DFT results

According to DFT-PBEsol, CsHSe (P2₁/m, monoclinic) (remark: without LO-TO splitting) has an ω_max(Γ) of 2295 cm^-1. At the optPBE-vdW level, VNO₂F₆ (Cmmm, orthorhombic) (at 2 GPa) shows a cell volume per atom of 11.9 Å³ per atom.